DFT results

formula & space group & theory & remark & result \\
\hline
GePd₆Y & P4/mmm & r²SCAN & - & unscreened plasma energy of free electrons 3.76 eV; least unscreened plasma energy over polarisations 3.54 eV; lowest plasmon 9.72 eV; sunlight absorbed by an opaque piece 43 %; daylight through a 10 nm film 17 %; width of hyperbolic range 0.00 eV \\
Ca₄Ga₂Ge₅ & P2/m & r²SCAN & - & mean Bader charge (Ca) 1.39 e; mean Bader charge (Ga) -0.48 e; mean Bader charge (Ge) -0.92 e \\
CoHfF6 & R-3m & r2SCAN+U & - & electron density of states mass 12 m_e; effective density of conduction states at 300 K 1.1e+21 per cm³; distance to the next conduction band of its spin 1.10 eV; hole mass 33 m_e; hole density of states mass 28 m_e; effective density of valence states at 300 K 3.7e+21 per cm³ \\
Ca₃Fe₂Ga₂O₁₀ & Pc & r2SCAN+U & - & electron density of states mass 1.6 m_e; effective density of conduction states at 300 K 5.1e+19 per cm³; distance to the next conduction band of its spin 0.22 eV; distance to the conduction bottom of the other spin 1.05 eV; hole mass 1.3 m_e; hole density of states mass 2.7 m_e \\
Mn₂NbO₁₂V₃ & C2/m & r2SCAN+U & - & mean Bader charge (Mn) 1.66 e; mean Bader charge (Nb) 2.83 e; mean Bader charge (V) 2.33 e; mean Bader charge (O) -1.09 e \\
HfPd₈Zn₂ & C2/m & r²SCAN & - & quadrupole coupling size (Zn) 5.37 MHz; highest NQR line (Zn) 1.59 MHz \\
La₃OSc & Pm-3m & r2SCAN+rVV10 & - & unscreened plasma energy of free electrons 4.27 eV; lowest plasmon 7.85 eV; plasmonic quality −ε1/ε2 at 633 nm 0.71; sunlight absorbed by an opaque piece 32 %; daylight through a 10 nm film 25 %; mean interband ε2 from 800 to 2500 nm 39 \\
Cl₂F₄PtRb₂ & I4/mmm & r²SCAN & - & volume 20.6 Å³/atom \\
CN₂OZr₄ & P2/m & r²SCAN & metallic, and in good metals electrons carry most of the heat & electronic thermal conductivity by Wiedemann Franz at 300 K 35 W/(m K); bulk over shear modulus 1.68; longitudinal sound speed 7.74 km/s; transverse sound speed 4.46 km/s; mean sound speed 4.96 km/s; Debye temperature 638 K; minimum lattice thermal conductivity 1.7 W/(m K) \\
B₂FeNb & Pnma & r²SCAN & - & mean Bader basin volume (Nb) 11.8 Å³; mean Bader basin volume (Fe) 10.0 Å³; mean Bader basin volume (B) 8.7 Å³ \\
Co₃O₇P & R3m & r2SCAN+U & - & bulk modulus 159 GPa \\
BaSbSc & P4/nmm & r2SCAN+rVV10 & - & electrons per atom (filled shells, Ba 5p) 6.0; band centre from the Fermi level (filled shells, Ba 5p) -14.36 eV; electrons per atom (filled shells, Sc 3d) 1.9; band centre from the Fermi level (filled shells, Sc 3d) -1.61 eV; electrons per atom (filled shells, Sb 5s) 1.7; band centre from the Fermi level (filled shells, Sb 5s) -9.66 eV \\
BiTe₃Y & R3m & r2SCAN+rVV10 & - & bulk over shear modulus 1.54; longitudinal sound speed 2.93 km/s; transverse sound speed 1.73 km/s; mean sound speed 1.91 km/s; Debye temperature 175 K; minimum lattice thermal conductivity 0.33 W/(m K) \\
GaNaP₂Sr & C2/m & r2SCAN+rVV10 & - & mean electron effective mass 0.19 m_e \\
Ti2Ge & I4/mmm & r²SCAN & - & log moment slope with log volume 2.62; hydrostatic bulk modulus 128 GPa \\
AgPt₂Sr₂ & Immm & r²SCAN & - & mean Bader basin volume (Sr) 19.0 Å³; mean Bader basin volume (Pt) 28.7 Å³; mean Bader basin volume (Ag) 24.7 Å³ \\